First-principles data

[LAK with a full core hole on r2SCAN geometries] a-InGaZnO4 at a low density of 5.53 g/cm³, O atom (of a hydroxyl; neighbours In at 2.09 Å (which has 5 O), In at 2.14 Å (6 O), In at 2.52 Å (7 O); H at 0.996 Å; 1.0 Å from the defect) at interstitial H (charge +1; as a hydroxyl; nearest metals Zn at 2.5 Å, In at 2.6 Å, In at 2.6 Å, In at 2.7 Å and Ga at 2.9 Å), smeared by 1 eV, energy axis anchored to the peak position measured for ZnO (remark: not checked against measurements; a learned potential made the glass): X-ray absorption cross-section σ at O K-edge peak 1 of 2 = 0.64 Mb, O K-edge absorption cross section at the 2nd of 2 peaks = 1.34 Mb